- aqueous [RuO3(OH)2]²⁻, trigonal bipyramidal, triplet: ωB97M-V/SMD//B3LYP-D4 with no outer waters highest occupied orbital eigenvalue εH -8.735 eV, LUMO eigenvalue (state may have diffuse character) -0.269 eV, continuum solvation free energy ΔG_solv -935.0 kJ mol⁻¹, electric dipole moment μ (centre-of-mass origin) 3.68 D